DFT (PBE) gives CsCl-type TaW a longitudinal wave speed cL in a polycrystal of 4.388 km/s, a shear sound speed (polycrystalline) of 2.002 km/s and a Debye temperature from elastic constants of 260.9 K.
DFT (PBEsol) gives hcp Sc in P63/mmc a c-axis resistivity scaling figure of merit (ρ0λ) of 5.114 10⁻¹⁶ Ω m².
r2SCAN+D3(BJ) predicts that 1T-tin diselenide in P-3m1 has a reciprocal of the direction-averaged inverse hole effective mass of 0.928 m0.
HSE06 hybrid DFT gives orthorhombic InAlPAs in Pmm2 (+2% uniaxial strain along [100]) a theoretical bandgap of 1.87 eV.
LAK predicts that tetragonal BaSrHf₂O₆ in P4/mmm (remark: doubtful) has a reciprocal of the direction-averaged inverse hole effective mass of 1.292 m0.
GFN1-xTB (tight binding) predicts that Si5C3 in Pm (at 12 GPa) has a V/N of 11.8 Å3/atom.
MACE-MPA-0 (machine-learned potential) predicts that PdNi3Ge4 in P21/m has a G_VRH of 48.01 GPa and a VRH-averaged elastic modulus E of 127.1 GPa.
DFT (PBEsol) predicts that orthorhombic Sc₃RuC₄ in Immm (-3% biaxial strain in the (001) plane, other dimensions held) has an electronic density of states near the Fermi level (within about 0.2 eV) of 0.333 states/eV per atom and a mean biaxial stress (tension positive) of -16.99 GPa.
SCAN predicts that MgCdZnO3 in P1 (P1 order with 69% unlike pairs) (remark: doubtful: it includes the strain energy of another functional's geometry) has an energy difference ΔE with respect to the Cm arrangement having 50% dissimilar-atom pairs of -21.23 meV atom⁻¹.
DFT (PBEsol) predicts that hexagonal Hf₂N₂S in P6₃/mmc (-1.5% biaxial strain in the (0001) plane) has a lattice parameter along the a axis of 3.504 angstrom, a c-axis length of 12.77 angstrom, a mass density of 10.20 g/cm^3, an average nearest-neighbor distance ⟨dNN⟩ of 2.211 angstrom, a shortest S nearest-neighbour distance of 2.758 angstrom and a maximum distance from S to its first-shell neighbors of 3.086 angstrom.
r2SCAN meta-GGA gives orthorhombic CoPt₂NiAl₄ in Amm2 an electronic density of states near the Fermi level (within about 0.2 eV) of 0.410 states/eV per atom.
GFN1-xTB (tight binding) predicts that tetragonal InGa₄P₅ in I-4m2 (remark: without LO-TO splitting) has a maximum zone-center phonon frequency (no LO-TO splitting) of 365 cm-1.
GLLB-SC gives Ge5SnN8 in I-4 a theoretical lowest direct band-gap energy E_dir of 2.687 eV.
r2SCAN meta-GGA gives monoclinic SnSi₃CGe₃ in Pm (+1% biaxial strain in the (001) plane) a maximum distance from Sn to its first-shell neighbors of 2.263 angstrom and a relative change in the (001) interplanar spacing of -0.427 %.
DFT (PBE) gives a sheet of Ge2MoCrTe6 (+1% uniaxial strain in its plane, at right angles to a shortest lattice vector) a largest atomic spin magnetic moment of 2.929 μB, an energy relative to the unstrained structure of 0.546 meV atom⁻¹ and a uniaxial membrane stress (negative in compression) of 0.494 N/m.
DFT (PBE) predicts that orthorhombic InGaPAs in I2₁2₁2₁ (-0.5% uniaxial strain along [010]) has an energy relative to the unstrained structure of 0.114 meV atom⁻¹ and a longitudinal stress in uniaxial tension (+) or compression (−) of -0.299 GPa.